Calculated properties

According to DD-PBE0, cubic Ba<sub>2</sub>RuH<sub>6</sub> [Fm-3m] has a calculated smallest valence-to-conduction band gap at the same k-point of 4.103 eV.
At the r²SCAN+rVV10 level, orthorhombic Hf<sub>4</sub>Nb<sub>4</sub>InSn [Cmmm] shows a D(E) averaged from about 0.2 eV below to about 0.2 eV above E<sub>F</sub> of 0.790 states/eV per atom.
At the r²SCANh level, tetragonal LiAgB<sub>2</sub>S<sub>4</sub> [I-4] shows a mixing enthalpy with respect to I-42d LiBS<sub>2</sub> and I-42d AgBS<sub>2</sub> of 2.722 meV per atom.
At the PET-OMat-S (machine-learned potential) level, tetragonal ZrPd<sub>8</sub> [I4/mmm] shows a formation energy per atom of -0.4 eV per atom.
At the PET-OMAD-S (machine-learned potential) level, AuLiCu2 [P4/mmm] shows a mean atomic volume of 13 Å³/atom.
At the PBEsol level, rhombohedral Sc<sub>6</sub>WO<sub>12</sub> [R-3] (+3.6% shear strain between [1-100] and [0001]) shows a calculated E<sub>g</sub> of 3.2 eV.
At the HSE06 level, BaSr5SPo3Te2 [Cm] shows a ⟨d<sub>NN</sub>⟩ (Po site, 6-fold coordination) of 3.422 angstrom.
According to PET-OMat-S (machine-learned potential), tetragonal PdZnIn<sub>4</sub> [P4/mmm] (remark: without LO-TO splitting) has a top zone-centre optical mode of 153 cm^-1.
At the WC level, triclinic SrCuAgGeS<sub>3</sub>Se [P1] (remark: doubtful: it includes the strain energy of another functional's geometry) shows a formation energy per atom of -0.8 eV per atom.
According to PBEsol, CaMgAgAuCd [C2221] (on the lattice of CaMgAgAuZn) has a calculated E<sub>g</sub> of 0.0 eV.
According to LDA, triclinic Ta<sub>2</sub>AgF<sub>12</sub> [P-1] (remark: doubtful: it includes the strain energy of another functional's geometry) has a formation energy per atom of -3.0 eV per atom.
According to B1WC, Hg3Zn2STe4 [Cm] has a calculated E<sub>g</sub> of 0.6 eV.
At the PBEsol level, Rb2PdH6 [Fm-3m] (+0.8% uniaxial strain along [110]) shows an elastic strain energy of 0.063 meV per atom and a σ<sub>uniaxial</sub> (tensile > 0) of 0.150 GPa.
According to PBEsol, Li6S2Se [I4/mmm] (+0.75% biaxial strain in the (001) plane) (remark: without LO-TO splitting) has a top zone-centre optical mode of 475 cm^-1.
According to SevenNet-0 (machine-learned potential), NiCrF6 [R-3] (remark: not the ground state) has a mean atomic volume of 13 Å³/atom.
According to r2SCAN, cubic HfFe<sub>5</sub> [F-43m] (at 5 GPa) (remark: without LO-TO splitting) has a top zone-centre optical mode of 430 cm^-1.